Simulation summary

| formula | symmetry | case | method | remark | result | experimental value |
|---|---|---|---|---|---|---|
| Fe<sub>3</sub>Co<sub>2</sub>Ni | P-3m1 | - | PW91 | - | electronic DOS in a window of about ±0.4 eV centered on the Fermi energy 0.964 states/eV per atom; electron spin polarization in an energy window around E<sub>F</sub> -71.03 %; largest local magnetic moment (spin contribution) 2.849 μ_B | - |
| RuCoNi(0 0 1) slab | P2<sub>1</sub>/m | 12.3-Å-thick slab | r²SCAN+rVV10 | doubtful: it includes the strain energy of another functional's geometry | surface energy γ 2.8 J/m2 | - |
| Ti<sub>2</sub>GaAl | Cmmm | neutral vacant aluminum site, biaxial ε<sub>∥</sub> = +0.75% on (100) ≡ {100}_tet, 32 atoms/cell, μ<sub>i</sub> from the pure elements | PET-OMat-S (machine-learned potential) | - | E<sub>form</sub> 2.4 eV | - |
| L12 TiPt<sub>3</sub> | Pm-3m | - | PET-OMAD-S (machine-learned potential) | - | formation energy -0.9 eV/atom | - |
| theta-aluminum(III) oxide(0 0 1) slab | C2/m | 21.9-Å-thick slab | PBE0@PBE | - | calculated band gap E<sub>g</sub> 5.4 eV | bulk Al2O3 (θ, C2/m): band gap 7.4 eV |
| K<sub>2</sub>MgZnF<sub>6</sub> | Fm-3m | thallium dopant on a magnesium site, 14.3% Tl-doped | r²SCAN+D3(BJ) | - | net spin magnetisation per cell 1 μ_B; largest local magnetic moment (spin contribution) 0.195 μ_B | - |
| chromium(II) telluride | - | (10-10)-oriented film, approximately 10 Å thick, with S on the outermost Te sites | HSE06 | - | calculated band gap E<sub>g</sub> 0.0 eV | - |
| monoclinic gallium sesquioxide | - | - | PBEsol | - | mean Ga–neighbor distance (4 nearest neighbors) 1.907 angstrom | - |
| PtAu3 | C2/m | (010) surface, 5.7 Å film | SevenNet-l3i5 (machine-learned potential) | - | surface energy γ 1.3 J/m2 | - |
| PbSb2O6-type strontium metaantimonate(10-11) slab | P-31m | 14.0-Å-thick slab | HSE06@PBE | - | calculated lowest direct band-gap energy E<sub>dir</sub> 3.988 eV | - |
| Ti<sub>2</sub>Al<sub>2</sub>CN(0 1 0) slab | Imm2 | 8.3-Å-thick slab | PBE | doubtful: it includes the strain energy of another functional's geometry | surface energy γ 1.1 J/m2 | - |
| SnPtTeSSe<sub>2</sub> | - | 2D form | SevenNet-0 (machine-learned potential) | - | average in-plane Young's modulus of the sheet 28.33 N/m | - |
| ZrTa<sub>2</sub>C<sub>3</sub> | P-3m1 | neutral vacant tantalum site, 24 atoms per supercell, pure elements as reference | LDA | doubtful: it includes the strain energy of another functional's geometry | E<sub>form</sub> 6.5 eV | - |
| trimagnesium diphosphide(11-20) slab | P-3m1 | 8.3-Å-thick slab | PBEsol | - | mean NN distance 2.544 angstrom; film thickness t from the outermost nuclear positions 6.382 angstrom; separation of the closest pair of atoms 2.502 angstrom | - |
| NiCuAl<sub>2</sub> | P4/mmm | - | PBE | - | bulk elastic modulus 138 GPa | - |
| Y<sub>3</sub>In<sub>2</sub>Al<sub>2</sub>GaN<sub>8</sub> | Cm | neutral yttrium-on-indium antisite defect (site 2 of 2), 32 atoms per supercell, pure elements as reference | r2SCAN | - | E<sub>form</sub> -4.0 eV | - |